Crystal, Symmetry, Case, measured, Theory, Remark, Theoretical smallest direct gap [eV]
ScGe2SbSe5, -, "isolated sheet, biaxially strained in plane by -1.5%", -, HSE06, -, 0.974
Al4P3As, Amm2, -1% biaxial strain in the (001) plane, -, GW (G0W0@PBE), -, 2.178
K2SbNbO6, P4/mmm, -, -, HSE06@PBE, -, 2.964
MgCdZn2Te4, Cm, (001) plane strained biaxially by +1.5%, -, HSE06@PBE, -, 1.903
GeSi3O8, C2/m, +2% biaxial strain in the (100) plane, -, HSE06@PBE, -, 5.508
CsLiNb2O6, P4/mmm, -, -, PBEsol, -, 1.489
Ca2BiCl, P3m1, at the lattice parameters of Ca2SbCl, -, HSE06@PBE, -, 1.405
GaAl2BN4, P3m1, -, -, GW (G0W0@PBE), -, 4.930
LiLu4AlS8, F-43m, -, -, PBEsol, doubtful, 1.070
MgCd5Se3Te3, P3m1, "ε_[0001] = +1%, uniaxial", -, HSE06@PBE, -, 0.997
LaYAl2O6, I-42m, "ε_[100] = -2.4%, uniaxial", -, PBEsol, -, 3.436
HgZnS2, P63mc, -, -, GW (G0W0@PBE), -, 1.003
CdSn2ZnO4, Imm2, at a pressure of 3 GPa, -, HSE06@PBE, -, 1.381
Al5GaN6, P31m, -, -, GW (G0W0@PBE), -, 5.327
SnMgSiGeN4, Cm, +1% biaxial strain in the (001) plane, -, r2SCAN, -, 2.146
hexagonal diamond Si, -, -, "Si (Fd-3m): smallest direct gap = 3.5 eV (single crystal, approximate)", GW (G0W0@LDA), -, 1.603